Calculated properties

monoclinic GeSi₂N₄ (Pm), uniaxial strain ε = -1% along [001]
functional: GGA-PBE
average volume per atom: 11.2 A^3/atom

monoclinic MnFeNi₂ (C2/m), uniaxial strain ε = -1% along [100]
functional: MACE-MPA-0 (machine-learned potential)
remark: not the ground state
average volume per atom: 11.4 A^3/atom